DFT results

r2SCAN+U gives UNaGeO5 (No. 15) a net magnetic moment μ of 0.00 μ_B/atom.
r2SCAN+rVV10 gives Fr3P2 (No. 15) a net magnetic moment μ of 0.20 μ_B/atom.